DFT results

We ran DFT (r2SCAN) on NaBa4Lu3H6O6 in R-3c and found that its net magnetization is 0.00 μ_B/atom. When Cs2LiAlAs2 in P-4m2 is calculated with hybrid DFT (HSE06), the calculated bandgap energy is 1.14 eV. We ran DFT (r2SCAN) on LiCa2YSeS3 in Pnma and found that its net magnetization is 0.00 μ_B/atom. We ran the study of a defect (r2SCAN, against HSE06's band edges, with one trapped carrier's self-interaction removed) on a hydrogen interstitial defect in Sc2WO6 in P321 and found that its formation energy of the defect with the Fermi level at mid-gap, under growth conditions that favour it is -0.51 eV. We ran DFT (r2SCAN) on TcSi22O44(SO4) in C2 (remark: the magnetic order is undecided) and found that its max. atomic moment is 1.48 μB, its Js is 0.04 T and its FM stabilisation energy against the most favourable competing order is 0.0 meV per magnetic atom. When CdF2·2H2O in C222_1 is calculated with hybrid DFT (HSE06), the calculated Eg^dir is 5.73 eV. We ran DFT (r2SCAN) on GdScO2 in R-3m and found that its net magnetization is 0.00 μ_B/atom. We ran DFT (r2SCAN) on B2 FeRh in Pm-3m and found that its ΔHf is -0.23 eV/atom.